Calculated properties

Compound	Symmetry	Functional	Remark	Theoretical electronic band gap [eV]
GdRbTe2	R-3m	HSE06 hybrid DFT	-	1.98
Ag2NpS6Sc2	C2/m	HSE06 hybrid DFT	-	2.18
ErNaS2	R-3m	HSE06 hybrid DFT	4f levels left out	3.25
Er3F5O2	Pnma	r2SCAN meta-GGA	4f levels left out	6.43
Au2NpRb2Te4	C2/m	HSE06 hybrid DFT	-	0.00
lutetium oxychloride (LuOCl)	R-3m	HSE06 hybrid DFT	-	6.07
F5FrHg	Imma	HSE06 hybrid DFT	-	0.84
AtGdPo	Pmmn	HSE06 hybrid DFT	-	1.64